First-principles data

r²SCAN ΔSCF on r²SCAN+rVV10 geometries run on bare Mo(110), surface Mo atom (bonded to H and 10 Mo; level with the adsorbate-free surface's top heavy atom; one of 2 alike) beside reacted H2O (split into OH (on Mo) and H (on Mo)), coverage 0.89 per nm² (remark: other products may be lower) finished: BE(Mo 3d5/2) relative to the Fermi edge with single-line experimental calibration = 227.65 eV, binding energy offset of the molybdenum 3d5/2 photoemission peak from the substrate's own peak = -0.24 eV, Mo 3d5/2 core-level shift excluding final-state screening, relative to the same line of the substrate = -0.09 eV, core-hole screening contribution to the Mo 3d5/2 BE shift relative to the substrate signal = -0.15 eV